First-principles data

crystal  symmetry  case  method  result
UHg2  P6/mmm  (10-10) surface, 13.2 Å film  PBEsol  mean distance to the nearest neighbour 2.945 Å; distance between the film's outermost nuclei 11.96 Å; shortest distance between two atoms 2.940 Å
tetragonal Mg₆CuZn(100) slab  I4/mmm  4.4 Å slab  r2SCAN  mean distance to the nearest neighbour 2.775 Å; distance between the film's outermost nuclei 2.561 Å; shortest distance between two atoms 2.596 Å
monoclinic Ba₂AlSiP(010) slab  P2₁/m  17.3 Å slab  HSE06  mean distance to the nearest neighbour 2.658 Å; distance between the film's outermost nuclei 15.26 Å; shortest distance between two atoms 2.276 Å
monoclinic In₈Sn₃(110) slab  C2/m  4.3 Å slab  r2SCAN  mean distance to the nearest neighbour 3.034 Å; distance between the film's outermost nuclei 3.545 Å; shortest distance between two atoms 2.985 Å
rhombohedral Fe₃Ga₂(101̄1) slab  R3̄m  13.5 Å slab  PBEsol  mean distance to the nearest neighbour 2.428 Å; distance between the film's outermost nuclei 12.63 Å; shortest distance between two atoms 2.392 Å
orthorhombic ScOCl  Pmmn  isolated sheet, 1 layer thick  HSE06+D3  mean distance to the nearest neighbour 2.219 Å; height between the outermost atoms 5.516 Å; lattice constant a 3.461 Å; lattice constant b 3.951 Å
monoclinic Sc₂Ni₂Si(010) slab  C2/c  10.0 Å slab  r2SCAN  mean distance to the nearest neighbour 2.432 Å; distance between the film's outermost nuclei 8.792 Å; shortest distance between two atoms 2.261 Å
BaPdGe₃  -  (100)-cut slab, approximately 9 Å thick, with Pt on the outermost Pd sites  PBEsol  mean distance to the nearest neighbour 2.666 Å; height between the outermost atoms 6.947 Å; distance from a replaced site to the nearest atom of the rest of the film 2.437 Å
orthorhombic Zn₂AlNO₂(100) slab  Cmc2₁  4.7 Å slab  HSE06  mean distance to the nearest neighbour 1.852 Å; distance between the film's outermost nuclei 2.892 Å; shortest distance between two atoms 1.810 Å
orthorhombic Rb₂PdF₃Br(110) slab  Amm2  9.0 Å slab  r2SCAN  mean distance to the nearest neighbour 2.234 Å; distance between the film's outermost nuclei 8.530 Å; shortest distance between two atoms 1.962 Å
Ag3In  Pmmn  (001) surface, 5.1 Å film  r2SCAN  mean distance to the nearest neighbour 2.822 Å; distance between the film's outermost nuclei 3.033 Å; shortest distance between two atoms 2.816 Å
Zr4TiC5  I4/mmm  (110) surface, 4.6 Å film  r2SCAN  mean distance to the nearest neighbour 2.174 Å; distance between the film's outermost nuclei 2.256 Å; shortest distance between two atoms 1.993 Å
LuAu4  I4/m  (100) surface, 9.9 Å film  r2SCAN  mean distance to the nearest neighbour 2.860 Å; distance between the film's outermost nuclei 8.926 Å; shortest distance between two atoms 2.802 Å
orthorhombic ScPdGa(001) slab  Pnma  11.2 Å slab  r2SCAN  mean distance to the nearest neighbour 2.604 Å; distance between the film's outermost nuclei 10.11 Å; shortest distance between two atoms 2.446 Å
monoclinic Zr₃TaSe₇Te  Cm  isolated sheet, 1 layer thick  r2SCAN+D3(BJ)  mean distance to the nearest neighbour 2.660 Å; height between the outermost atoms 3.515 Å; lattice constant a 3.730 Å; lattice constant b 12.95 Å
rhombohedral Zr₃TaC₂N₂(112̄0) slab  R3̄m  6.4 Å slab  r2SCAN  mean distance to the nearest neighbour 2.144 Å; distance between the film's outermost nuclei 4.763 Å; shortest distance between two atoms 2.045 Å
hexagonal Fe₃Al₂Ge(101̄0) slab  P6₃/mmc  8.4 Å slab  r2SCAN  mean distance to the nearest neighbour 2.456 Å; distance between the film's outermost nuclei 7.162 Å; shortest distance between two atoms 2.248 Å
trigonal HfTaNb(112̄0) slab  P3m1  9.4 Å slab  r2SCAN  mean distance to the nearest neighbour 2.738 Å; distance between the film's outermost nuclei 7.034 Å; shortest distance between two atoms 2.675 Å
monoclinic Ba₄PoI₄(110) slab  C2/m  9.2 Å slab  r2SCAN  mean distance to the nearest neighbour 3.396 Å; distance between the film's outermost nuclei 9.083 Å; shortest distance between two atoms 3.321 Å
Ga2NP  Pmc21  (110) surface, 6.1 Å film  HSE06  mean distance to the nearest neighbour 1.973 Å; distance between the film's outermost nuclei 4.950 Å; shortest distance between two atoms 1.827 Å
Nb3Ga2C  P4132  (001) surface, 5.3 Å film  r2SCAN  mean distance to the nearest neighbour 2.268 Å; distance between the film's outermost nuclei 4.498 Å; shortest distance between two atoms 1.986 Å
hexagonal NbRuGe(112̄0) slab  P6̄m2  6.4 Å slab  r2SCAN  mean distance to the nearest neighbour 2.533 Å; distance between the film's outermost nuclei 4.884 Å; shortest distance between two atoms 2.393 Å
orthorhombic PrSn₂(100) slab  Cmmm  4.5 Å slab  PBEsol  mean distance to the nearest neighbour 3.163 Å; distance between the film's outermost nuclei 2.732 Å; shortest distance between two atoms 3.036 Å
tetragonal LaZrSi(100) slab  P4/nmm  4.3 Å slab  r2SCAN  mean distance to the nearest neighbour 2.811 Å; distance between the film's outermost nuclei 2.491 Å; shortest distance between two atoms 2.733 Å
monoclinic Cs₄RhO₄(010) slab  C2/m  6.6 Å slab  r2SCAN  mean distance to the nearest neighbour 2.298 Å; distance between the film's outermost nuclei 5.415 Å; shortest distance between two atoms 1.916 Å
monoclinic Pt₂Ni₈Ga(110) slab  C2/m  10.4 Å slab  r2SCAN  mean distance to the nearest neighbour 2.436 Å; distance between the film's outermost nuclei 9.681 Å; shortest distance between two atoms 2.324 Å
trigonal Ti₃MoAl₂(101̄0) slab  P3̄m1  11.6 Å slab  r2SCAN  mean distance to the nearest neighbour 2.671 Å; distance between the film's outermost nuclei 10.23 Å; shortest distance between two atoms 2.623 Å
cubic MnIrCoAl(110) slab  F4̄3m  10.3 Å slab  PBEsol  mean distance to the nearest neighbour 2.474 Å; distance between the film's outermost nuclei 8.436 Å; shortest distance between two atoms 2.374 Å
tetragonal V₃W₅(110) slab  P4/mmm  4.4 Å slab  r2SCAN  mean distance to the nearest neighbour 2.534 Å; distance between the film's outermost nuclei 2.069 Å; shortest distance between two atoms 2.512 Å
tetragonal TiNbSb(100) slab  I4mm  8.8 Å slab  r2SCAN  mean distance to the nearest neighbour 2.795 Å; distance between the film's outermost nuclei 7.191 Å; shortest distance between two atoms 2.718 Å
TiNi2Cu  Pmmn  (100) surface, 8.3 Å film  r2SCAN  mean distance to the nearest neighbour 2.460 Å; distance between the film's outermost nuclei 6.324 Å; shortest distance between two atoms 2.441 Å
cubic NbMnFeAl(110) slab  F4̄3m  10.4 Å slab  PBEsol  mean distance to the nearest neighbour 2.500 Å; distance between the film's outermost nuclei 8.504 Å; shortest distance between two atoms 2.444 Å